Computed values

Co5Cu (Cmmm) (biaxial ε∥ = +1.5%, (100) plane) was studied in HSE06 (remark: doubtful: the cells may be in different spin or electronic states, so their differences needn't come from the stated change), where its near-Fermi-level density of states (DOS, window half-width ≈ 0.2 eV) equals 0.320 states/eV per atom, its spin polarization near EF equals -38.45 % and its maximum local spin moment equals 2.106 Bohr magnetons.
Within OFR2, CuNi6Mn (P4/mmm) is found to have a near-Fermi-level density of states (DOS, window half-width ≈ 0.2 eV) of 0.939 states/eV per atom, a spin polarization near EF of -45.25 % and a maximum local spin moment of 3.377 Bohr magnetons.
Within BEEF-vdW, In2Hf5N3 (R-3m) is found to have a near-Fermi-level density of states (DOS, window half-width ≈ 0.2 eV) of 0.353 states/eV per atom.
Mn2Rh4NiPd (Cmmm) (on the lattice of Ti2Rh4NiPd) was studied in r2SCAN, where its near-Fermi-level density of states (DOS, window half-width ≈ 0.2 eV) equals 1.244 states/eV per atom, its spin polarization near EF equals 30.91 % and its maximum local spin moment equals 3.737 Bohr magnetons.
PbNiBiF (P4/nmm) (+0.75% uniaxial strain along [001]) was studied in r2SCAN (remark: doubtful: the k-mesh, or the interpolation on it, may be too coarse), where its near-Fermi-level density of states (DOS, window half-width ≈ 0.2 eV) equals 0.590 states/eV per atom.
Within PBEsol, Ti6Sb2O (C2/m) is found to have a near-Fermi-level density of states (DOS, window half-width ≈ 0.2 eV) of 0.843 states/eV per atom, an isotropic shear modulus μ (Hill approximation) of 42.29 GPa, a Young's modulus E in the Hill approximation of 115.1 GPa, a Hill-averaged Poisson ratio of 0.361, a vL (polycrystal) of 5.561 km/s and a transverse acoustic velocity vT in polycrystalline form of 2.591 km/s.
Within LDA, L12 Fe3Pt (Pm-3m) (+0.5% biaxial strain in the (111) plane) is found to have a near-Fermi-level density of states (DOS, window half-width ≈ 0.2 eV) of 1.341 states/eV per atom, an avg. Fermi velocity vF of 2.803 10⁵ m/s, a spin polarization near EF of -30.01 % and a maximum local spin moment of 2.567 Bohr magnetons. Measurements on unstrained Fe3Pt (Cu3Au type, Pm-3m) find an ordered moment of 2.7 μB (for Fe, 4.2 K, atomically ordered).
Within LDA, CoPt3Ge4 (Pm) is found to have a near-Fermi-level density of states (DOS, window half-width ≈ 0.2 eV) of 0.348 states/eV per atom.
Ta4C3P (R-3m) was studied in WC, where its near-Fermi-level density of states (DOS, window half-width ≈ 0.2 eV) equals 0.393 states/eV per atom.
Within BLYP, PtIrBa2Se6 (Fm-3m) (remark: doubtful) is found to have a near-Fermi-level density of states (DOS, window half-width ≈ 0.2 eV) of 1.380 states/eV per atom.
Within PBEsol, NiMo3W2 (Cm) is found to have a near-Fermi-level density of states (DOS, window half-width ≈ 0.2 eV) of 0.854 states/eV per atom.
In2IrBa (Cmcm) (external pressure of 2 GPa) was studied in revTPSS, where its near-Fermi-level density of states (DOS, window half-width ≈ 0.2 eV) equals 0.479 states/eV per atom.